{"compound": "InGaZnO4 in a low-density amorphous state at 5.53 g/cm³", "system": "In atom (bonded to 6 O; 2.72 Å from the defect) at an O vacancy holding two H (charge +2; as one H on metal and a hydroxyl; the missing O was bonded to 1 In and 2 Ga; nearest metals Ga at 1.7 Å, In at 2.2 Å, Ga at 2.5 Å, Zn at 3.0 Å and Ga at 3.5 Å)", "method": "r²SCAN", "remark": "not checked against measurements; a learned potential made the glass; without the cell's charged background, about 0.2 eV higher per unit of positive charge; with the core hole its sign may differ", "initial-state ΔBE(In 1s) vs. the In mean in the defect-free film [eV]": 0.25, "initial-state contribution to the In 1s binding energy shift, referenced to the same atom with no defect present [eV]": 0.20}
{"compound": "unmodified ruthenium (0001)", "system": "ordered monolayer of the phosphonic acid C4H11O3P (R-PO(OH)2 → RPO3H* + ½ H2, R = butyl), molecular coverage 3.17 nm⁻², 1 per periodic cell", "method": "rev-vdW-DF2", "remark": "this kind of calculation missed its lab check", "ML thickness (top atom of uncoated substrate to top atom of film, leaving out H) [Å]": 5.4}